Computed values

Crystal  System  Theory  Remark  O K-edge absorption intensity at the top of peak 1 of 3 (as a cross section) [Mb]  O K-edge absorption cross section at the 2nd of 3 peaks [Mb]  Peak absorption cross section σ_peak at the oxygen K edge (3rd peak out of 3) [Mb]
amorphous-phase InGaZnO4  O atom (neighbours Zn at 2.04 Å (which has 4 O), In at 2.08 Å (5 O), Zn at 2.09 Å (4 O), In at 2.11 Å (5 O); 2.75 Å from the defect) at an O vacancy (charge 0; the missing O was bonded to 2 In and 1 Zn; nearest metals Zn at 1.7 Å, In at 1.8 Å, In at 2.2 Å, Zn at 2.7 Å and Zn at 3.1 Å), smeared by 1 eV, energy axis anchored to the peak position measured for ZnO  r2SCAN with half a core hole  not checked against measurements; a learned potential made the glass  0.62  1.05  1.02